Calculated properties

## pair of neutral P and Nb atoms in vacuum, lowest-lying state found, measured from the free-atom dissociation limit
scalar-relativistic r2SCAN results
remark: not checked against measurements
E_int at R = 1.8 Å: -1.539 eV
E_int at R = 2 Å: -3.532 eV

## pair of neutral V and Os atoms in vacuum, lowest-lying state found, measured from the free-atom dissociation limit
scalar-relativistic LDA results
remark: not checked against measurements; lacks spin-orbit coupling, which matters here
E_int at R = 1.6 Å: -4.401 eV
E_int at R = 1.8 Å: -6.876 eV

## an isolated pair of neutral Mn and Os atoms, lowest electronic state found, relative to the separate atoms
scalar-relativistic Hartree-Fock results
remark: not checked against measurements
E_int at R = 0.7 Å: 704.7 eV
E_int at R = 0.8 Å: 396.2 eV
E_int at R = 0.9 Å: 231.0 eV

## pair of neutral Si and Xe atoms in vacuum, lowest-lying state found, measured from the free-atom dissociation limit
scalar-relativistic r2SCAN results
remark: not checked against measurements
E_int at R = 1.2 Å: 72.74 eV
E_int at R = 1.3 Å: 51.54 eV
E_int at R = 1.4 Å: 36.17 eV
E_int at R = 1.5 Å: 25.13 eV
E_int at R = 1.6 Å: 17.31 eV
E_int at R = 1.8 Å: 8.006 eV

## pair of neutral N and Rb atoms in vacuum, lowest-lying state found, measured from the free-atom dissociation limit
scalar-relativistic ωB97M-V results
remark: not checked against measurements
E_int at R = 0.15 Å: 8687.5 eV
E_int at R = 0.2 Å: 5035.3 eV
E_int at R = 0.25 Å: 3259.9 eV
E_int at R = 0.3 Å: 2185.9 eV
E_int at R = 0.35 Å: 1497.3 eV
E_int at R = 0.4 Å: 1055.0 eV

## pair of neutral Se and Sr atoms in vacuum, lowest-lying state found, measured from the free-atom dissociation limit
scalar-relativistic r2SCAN results
remark: not checked against measurements
E_int at R = 0.7 Å: 639.5 eV
E_int at R = 0.8 Å: 391.5 eV
E_int at R = 0.9 Å: 253.2 eV
E_int at R = 1 Å: 168.6 eV
E_int at R = 1.1 Å: 113.3 eV
E_int at R = 1.2 Å: 76.19 eV

## pair of neutral Ga and Pt atoms in vacuum, lowest-lying state found, measured from the free-atom dissociation limit
scalar-relativistic MP2 results
remark: not checked against measurements; lacks spin-orbit coupling, which matters here
E_int at R = 1 Å: 185.5 eV
E_int at R = 1.1 Å: 116.0 eV
E_int at R = 1.2 Å: 71.33 eV
E_int at R = 1.3 Å: 43.11 eV
E_int at R = 1.4 Å: 25.14 eV
E_int at R = 1.5 Å: 13.66 eV

## pair of neutral B and Te atoms in vacuum, lowest-lying state found, measured from the free-atom dissociation limit
scalar-relativistic LDA results
remark: not checked against measurements
E_int at R = 1 Å: 50.58 eV
E_int at R = 1.1 Å: 31.92 eV
E_int at R = 1.2 Å: 18.99 eV
E_int at R = 1.3 Å: 10.03 eV
E_int at R = 1.4 Å: 3.966 eV
E_int at R = 1.5 Å: -0.017 eV